formula & symmetry & case & functional & magnetic moment per atom [μB per atom] \\
\hline
TbAg2Ga & Fm-3m & -1.6% [001] uniaxial strain & DFT (PBEsol) & 1.5 \\
CaV2Al2O7 & C2/c & - & PBE+U & 0.0 \\
CdCoMn4O8 & F-43m & - & r2SCAN meta-GGA & 0.9 \\
CoAg & R-3m & P = 9 GPa & DFT (PBE) & 0.8 \\